First-principles data

* TiIn3 (I4/mmm), (100) surface, 6.2 Å film: DFT (PBEsol) workfunction 4.28 eV
* Ga2Te3Se2 (C2/m): DFT-LDA enthalpy of formation -0.27 eV/atom
* rhombohedral HgGa$_{4}$As$_{4}$S (R3m): DFT (PBEsol) (remark: doubtful: the gap is so narrow that the bands may be inverted) average electron effective mass 0.02 mₑ
* tetragonal LaY$_{2}$InO (P4/mmm), neutral oxygen self-interstitial ($\mathrm{O_{i}}$), 30 atoms per supercell: r2SCAN+rVV10 DOS within ~0.4 eV of E$_{F}$ 0.575 states/eV per atom
* cubic RhNi$_{3}$ (Pm$\bar{3}$m): DFT (PBEsol) (remark: without LO-TO splitting) maximum zone-center phonon frequency (no LO-TO splitting) 274 cm⁻¹
* MoRuAl (I4mm), (110) surface, 8.3 Å film: DFT (r2SCAN) DOS within ~0.2 eV of E$_{F}$ 0.561 states/eV per atom
* Cd2SeTe (Pm): DFT (r2SCAN) a-axis lattice constant 7.776 Å, lattice parameter b 4.497 Å, unit-cell parameter c 11.00 Å
* MnPt2Cu6 (C2/m), (100) surface, 10.5 Å film: r2SCAN+rVV10 (remark: not the ground state) magnetic moment 0.49 μ_B/atom